At the HSE06 hybrid DFT level, TlSnP (P63mc) shows a calculated E_gap of 0.0 eV.